At the LAK on r2SCAN geometries level, an In atom (bonded to 5 O at 2.03 to 2.22 Å) in amorphous oxide with a metal composition of In:Ga:Zn = 5:1:3 (pristine, quenched model 2) (remark: such values missed their lab check, which had only other elements; a learned potential made the glass) shows a ¹¹⁵In NQCC (C_Q) of -212 MHz.
At the DFT (r2SCAN) level, an In atom (bonded to 6 O; 3.74 Å from the defect) at an O vacancy holding two H (charge 0; as two H on metals; the missing O was bonded to 1 In and 3 Zn; nearest metals Zn at 1.8 Å, In at 2.1 Å, Zn at 2.1 Å, Zn at 2.6 Å and Zn at 3.5 Å) in amorphous oxide with a metal composition of In:Ga:Zn = 1:1:2 (remark: such values missed their lab check, which had only other elements; a learned potential made the glass) shows a ¹¹⁵In NQCC (C_Q) of -336 MHz and an electric field gradient asymmetry parameter of 0.80.
According to DFT (r2SCAN), an In atom (bonded to 5 O; 3.14 Å from the defect) at an O vacancy holding one H (charge -1; as H on metal; the missing O was bonded to 1 In, 1 Ga and 1 Zn; nearest metals In at 1.7 Å, Zn at 1.8 Å, Ga at 2.3 Å, In at 3.7 Å and In at 4.2 Å) in amorphous InGaZnO4 of low density (4.75 g/cm³) (remark: such values missed their lab check, which had only other elements; a learned potential made the glass; metals trap two of the electrons, and in HSE06 such forms are almost never as stable as charge +1) has a ¹¹⁵In NQCC (C_Q) of 141 MHz and an electric field gradient asymmetry parameter of 0.75.
According to LAK on r2SCAN geometries, an In atom (bonded to 5 O and 1 H; to 6 O without the defect; 2.00 Å from the defect) at interstitial H (charge -1; as H on metal; nearest metals In at 1.9 Å, In at 2.0 Å, In at 2.2 Å, Zn at 2.9 Å and In at 3.5 Å) in amorphous oxide with a metal composition of In:Ga:Zn = 5:1:6 (remark: such values missed their lab check, which had only other elements; a learned potential made the glass; usually not the lowest form at this charge; includes a lasting rearrangement of the glass; the sign means little, as η is near 1) has a ¹¹⁵In NQCC (C_Q) of 202 MHz.
According to LAK on r2SCAN geometries, an In atom (bonded to 5 O and 1 H; to 5 O without the defect; 1.99 Å from the defect) at an O vacancy holding two H (charge +2; as one H on metal and a hydroxyl; the missing O was bonded to 3 In; nearest metals In at 1.8 Å, In at 2.5 Å, In at 2.7 Å, Zn at 3.3 Å and In at 3.5 Å) in amorphous oxide with a metal composition of In:Ga:Zn = 3:1:1 (remark: such values missed their lab check, which had only other elements; a learned potential made the glass) has a ¹¹⁵In NQCC (C_Q) of 201 MHz.
According to r2SCAN with semicore states, an In atom (bonded to 6 O at 2.09 to 2.47 Å) in amorphous oxide with a metal composition of In:Ga:Zn = 4:2:3 (pristine, quenched model 3) (remark: such values missed their lab check, which had only other elements; a learned potential made the glass) has a ¹¹⁵In NQCC (C_Q) of -258 MHz.
At the LAK on r2SCAN geometries level, an In atom (bonded to 5 O; 3.68 Å from the defect) at an O vacancy holding one H (charge -1; as H on metal; the missing O was bonded to 3 In and 1 Ga; nearest metals In at 1.8 Å, In at 2.4 Å, Ga at 2.6 Å, In at 3.5 Å and In at 3.6 Å) in amorphous oxide with a metal composition of In:Ga:Zn = 2:1:1 (remark: such values missed their lab check, which had only other elements; a learned potential made the glass; it may ionize in a larger cell; metals trap two of the electrons, and in HSE06 such forms are almost never as stable as charge +1; includes a lasting rearrangement of the glass) shows a ¹¹⁵In NQCC (C_Q) of -86 MHz.
At the DFT (r2SCAN) level, an In atom (neighbours O at 2.05, 2.15, 2.16 and 2.18 Å; H at 1.84 Å; nearest metal In at 3.21 Å; 1.84 Å from the defect) at interstitial H (charge -1; as H on metal; nearest metals In at 1.8 Å, In at 1.9 Å, Ga at 3.1 Å, Ga at 3.3 Å and In at 3.3 Å) in amorphous oxide with a metal composition of In:Ga:Zn = 10:1:1 (remark: such values missed their lab check, which had only other elements; a learned potential made the glass; usually not the lowest form at this charge; includes a lasting rearrangement of the glass) shows a ¹¹⁵In NQCC (C_Q) of 208 MHz and an electric field gradient asymmetry parameter of 0.80.
At the DFT (r2SCAN) level, an In atom (bonded to 7 O; 3.97 Å from the defect) at an O vacancy holding one H (charge +1; as H on metal; the missing O was bonded to 3 In; nearest metals In at 1.6 Å, In at 2.2 Å, In at 2.4 Å, In at 3.1 Å and In at 3.8 Å) in non-crystalline In2O3 (remark: such values missed their lab check, which had only other elements; a learned potential made the glass; includes a lasting rearrangement of the glass) shows a ¹¹⁵In NQCC (C_Q) of 224 MHz and an electric field gradient asymmetry parameter of 0.37.
At the HSE06 on r2SCAN geometries level, an In atom (bonded to 6 O at 2.09 to 2.33 Å) in amorphous InGaO_x (In/Ga = 3/1) (pristine, quenched model 1) (remark: such values missed their lab check, which had only other elements; a learned potential made the glass; the sign means little, as η is near 1) shows a ¹¹⁵In NQCC (C_Q) of 230 MHz.
At the DFT (r2SCAN) level, an In atom (bonded to 6 O; 3.69 Å from the defect) at interstitial H (charge -1; as H on metal; nearest metals Zn at 1.8 Å, In at 1.9 Å, In at 2.8 Å, Zn at 3.1 Å and Ga at 3.3 Å) in amorphous oxide with a metal composition of In:Ga:Zn = 3:1:2 (remark: such values missed their lab check, which had only other elements; a learned potential made the glass; usually not the lowest form at this charge) shows a ¹¹⁵In NQCC (C_Q) of 96 MHz and an electric field gradient asymmetry parameter of 0.86.
According to HSE06 on r2SCAN geometries, an In atom (bonded to 5 O; 2.97 Å from the defect) at interstitial H (charge -1; as H on metal; nearest metals Zn at 1.6 Å, Zn at 1.7 Å, In at 3.0 Å, Zn at 3.3 Å and In at 3.4 Å) in amorphous InZnO_x (In/Zn = 2/1) (remark: such values missed their lab check, which had only other elements; a learned potential made the glass; usually not the lowest form at this charge) has a ¹¹⁵In NQCC (C_Q) of -247 MHz.